Calculated properties

orthorhombic WVNb6 in Amm2 by r2SCAN meta-GGA → volume 17.3 Å3/atom
tetragonal Zn3CrZr4 in P4/mmm by r2SCAN meta-GGA → unscreened free-electron (Drude) plasma energy 2.67 eV, smallest principal value of unscreened ħω_p 1.65 eV, energy of the lowest-lying plasmon 15.50 eV, solar energy absorption of an opaque layer 45 %, daylight transmission at 10 nm thickness 21 %, spectral width of the indefinite-permittivity range 0.00 eV
tetragonal CrV2B2 in P4/mbm by r2SCAN meta-GGA → electronic DOS at the Fermi energy 0.27 per eV per atom
Y2Rh3Pt in R-3m by r2SCAN meta-GGA → elastic tensor component C11 268 GPa, elastic tensor component C12 123 GPa, elastic tensor component C13 120 GPa, elastic tensor component C33 278 GPa, elastic tensor component C44 63.9 GPa, elastic tensor component C14 16.5 GPa
rhombohedral Zn6Ni3Sr in R3m by r2SCAN meta-GGA → number of 3d electrons per nickel atom in filled states 9.1, DOS-weighted average of E − EF over occupied Ni 3d states -1.54 eV, number of 3d electrons per zinc atom in filled states 10, DOS-weighted average of E − EF over occupied Zn 3d states -7.41 eV
cubic RuFeBa2O6 in Fm-3m by r²SCAN+U → elastic tensor component C11 252 GPa, elastic tensor component C12 116 GPa, elastic tensor component C44 107 GPa
monoclinic Na6H5F in C2/m by HSE06 hybrid DFT → computed min. direct gap 5.50 eV, computed SOC-corrected band gap 5.23 eV
trigonal ZrSrTeO6 in P-31c by r2SCAN meta-GGA → number of 2p electrons per oxygen atom in filled states 5.0, occupied O 2p band center relative to the valence band maximum -1.76 eV
cubic RuFeMnV in F-43m by r2SCAN meta-GGA → volume 12.9 Å3/atom
Au6Zn5 in Immm by r2SCAN meta-GGA → ρλ product along the least favorable axis 12.3 ×10⁻¹⁶ Ω m²
ScHfPd2Al4 in Amm2 by r2SCAN meta-GGA → ε2^inter(3 eV) 12, ε2^inter(5 eV) 11
tetragonal Sn3Gd5O in I4/mcm by r2SCAN meta-GGA → magnetization 1.86 T, P(EF) 98 %
orthorhombic Al9Ir3Sc2 in Cmcm by r2SCAN meta-GGA → scandium 3d density of states at the Fermi energy per eV per scandium atom 0.72, iridium 5d density of states at the Fermi energy per eV per iridium atom 0.27, aluminum 3p density of states at the Fermi energy per eV per aluminum atom 0.21
BaPtZnGe2 in I-4m2 by r2SCAN meta-GGA → ωp 4.53 eV, root mean square (RMS) electron velocity on the Fermi surface 6.69 ×10⁵ m/s, ρ0λ product 16.6 ×10⁻¹⁶ Ω m², lowest plasma frequency ωp 4.10 eV, ωp,max 4.73 eV, ρ0λ along the best axis 15.0 ×10⁻¹⁶ Ω m²
tetragonal ordered Ni3Sb0.5As0.5 in P4/mmm by r2SCAN meta-GGA → real dielectric function ε1(633 nm) -11, Im(ε) at 633 nm 22
monoclinic AuMnTe4 in P2/m by r²SCAN+rVV10 → average Mn Bader charge 0.92 e, average Au Bader charge -0.28 e, average Te Bader charge -0.16 e
tetragonal Rh6CoFe in P4/mmm by r2SCAN meta-GGA → volume 13.4 Å3/atom
cubic InAgMgLa in F-43m by r2SCAN meta-GGA → elastic tensor component C11 76.6 GPa, elastic tensor component C12 47.2 GPa, elastic tensor component C44 25.3 GPa
triclinic C12H10CdN6O3 in P-1 by r²SCAN+rVV10 → electron m* at 19° relative to [1−10] 3.8 m0, electron m* at 4° relative to [110] 6.4 m0
Mg2Au8Zn in Immm by r2SCAN meta-GGA → gold 5d density of states at the Fermi energy per eV per gold atom 0.049, zinc 3d density of states at the Fermi energy per eV per zinc atom 0.006
cubic InAgScY in F-43m by r2SCAN meta-GGA → ωp 2.97 eV, root mean square (RMS) electron velocity on the Fermi surface 3.57 ×10⁵ m/s, ρ0λ product 20.6 ×10⁻¹⁶ Ω m²
cubic Mg2Sc6N in Fm-3m by r2SCAN meta-GGA → scandium 3d density of states at the Fermi energy per eV per scandium atom 0.92, nitrogen 2p density of states at the Fermi energy per eV per nitrogen atom 0.022
orthorhombic GaAg3La2 in Imm2 by r2SCAN meta-GGA → NN Ag–Ga separation 2.57 Å, Ag–Ag nearest-neighbor distance 2.70 Å, NN La–Ag separation 3.26 Å
β-MnNa2P2O7 by r²SCAN+U shifted to the HSE06 gap → 589 nm refractive index along an indicatrix axis inclined at 36° to a 1.58, 589 nm refractive index along an indicatrix axis inclined at 33° to b 1.59, refractive index (589 nm, 56° from c) 1.59
orthorhombic IrRh2 in Immm by r2SCAN meta-GGA → ε2^inter(0.5 eV) 234, ε2^inter(0.75 eV) 89, ε2^inter(1 eV) 61, ε2^inter(1.25 eV) 53, ε2^inter(1.5 eV) 49, ε2^inter(2 eV) 36
rhombohedral ordered ScSe0.2S0.8 in R-3m by r2SCAN meta-GGA → average Sc Bader charge 1.62 e, average Se Bader charge -1.47 e, average S Bader charge -1.65 e
rhombohedral CuPt2Sr4 in R-3m by r2SCAN meta-GGA → number of 5d electrons per platinum atom in filled states 9.6, DOS-weighted average of E − EF over occupied Pt 5d states -2.90 eV, number of 3d electrons per copper atom in filled states 9.9, DOS-weighted average of E − EF over occupied Cu 3d states -2.83 eV
YbAl2Si2 in P-3m1 by r2SCAN meta-GGA → unscreened free-electron (Drude) plasma energy 2.99 eV, smallest principal value of unscreened ħω_p 2.09 eV, energy of the lowest-lying plasmon 15.45 eV, solar energy absorption of an opaque layer 56 %, daylight transmission at 10 nm thickness 32 %, spectral width of the indefinite-permittivity range 0.00 eV
tetragonal AlFeZr4 in P4/mcc by r2SCAN meta-GGA → modulus of elasticity in shear 39.9 GPa, E 106 GPa, Poisson's ratio (μ) 0.33, D_calc 6.15 g cm⁻³, incompressibility K 105 GPa, elastic anisotropy index Aᵁ 0.21
monoclinic Cu2PdBa2 in C2/m by r2SCAN meta-GGA → E_form -0.21 eV per atom
orthorhombic Fe2YSrO6 in Pmn21 by HSE06 hybrid DFT → computed energy gap 0.08 eV
orthorhombic Zn10YCa in Pmmm by r2SCAN meta-GGA → ε2^inter(3 eV) 19, ε2^inter(5 eV) 6.1